Within TASK, PbAgAsS3(001) (P2_1/c) (3.6 Å thick) is found to have a CBM depth below vacuum of 2.80 eV.